monoclinic ordered InSbSe0.5Te2.5 [Cm, No. 8] / PBE+D3(BJ) / mean bond length between the In site and its 6 nearest neighbours 3.010 Å